Calculated properties

DFT-PBEsol predicts that RuPtO4 in P21/c (remark: without LO-TO splitting) has a highest zone-center phonon frequency of 760 cm-1.

PET-OMat-S (machine-learned potential) predicts that Zn4Pt5W in P4/mmm (remark: without LO-TO splitting) has a highest zone-center phonon frequency of 205 cm-1.

rVV10 gives TaMoS3Se in Cm (remark: without LO-TO splitting) a highest zone-center phonon frequency of 373 cm-1.

SevenNet-0+D3(BJ) (machine-learned potential) gives BiMgSrI in R-3m (remark: without LO-TO splitting) a highest zone-center phonon frequency of 199 cm-1.